Calculated properties

| crystal | case | theory | remark | result |
|---|---|---|---|---|
| rhombohedral LAO | substitutional nitrogen impurity at the oxygen site complexed with a substitutional magnesium impurity at the aluminum site | HSE | - | binding energy (positive if they attract) (Mg_Al(0) + N_O(+4) → Mg_Al–N_O(+4)) 1.21 eV; binding energy (positive if they attract) (Mg_Al(-1) + N_O(+4) → Mg_Al–N_O(+3)) 1.36 eV; binding energy (positive if they attract) (Mg_Al(-1) + N_O(+3) → Mg_Al–N_O(+2)) 0.61 eV; binding energy (positive if they attract) (Mg_Al(-1) + N_O(0) → Mg_Al–N_O(-1)) -0.19 eV; binding energy (positive if they attract) (Mg_Al(-1) + N_O(-1) → Mg_Al–N_O(-2)) -0.48 eV |
| low quartz (silicon dioxide) | substitutional carbon impurity at the oxygen site complexed with a substitutional aluminum impurity at the silicon site | r²SCAN | Al_Si–C_O(+3) may not be converged | binding energy (positive if they attract) (Al_Si(+1) + C_O(+2) → Al_Si–C_O(+3)) 4.64 eV |